First-principles data

CdInBr3 [Pnma] by r2SCAN and r2SCAN+rVV10 -> clamped-ion dielectric permittivity ε(∞) 4.98, ionic contribution to the dielectric constant 18.6, refractive index 2.23, linear birefringence 0.022, reflectance R (hν < Eg) 0.145, electronic polarizability volume 20.0 Å³ per formula unit
CuCrF5 [C2/c] by r2SCAN+U and HSE06 -> clamped-ion dielectric permittivity ε(∞) 2.48, ionic contribution to the dielectric constant 4.78, refractive index 1.57, linear birefringence 0.044, reflectance R (hν < Eg) 0.050, electronic polarizability volume 6.67 Å³ per formula unit